Compound, Symmetry, System, Functional, Remark, Result
BaSrZr2O6, R3m, +2.25% biaxial strain in the (0001) plane, rigid-ion Morse (force field), doubtful, energy relative to the unstrained structure 13.20 meV/atom; avg. in-plane stress (+ = tension) 6.300 GPa
magnesium tin nitride, "P3m1, No. 156", -, PW91, -, B0 109 GPa
Cd4Sb6ICl, C2, -, PBE, -, calculated minimum vertical band gap 1.085 eV
FeCoNi2, R-3m, -1.5% biaxial strain in the (0001) plane, r²SCAN, -, calculated band gap Eg 0.0 eV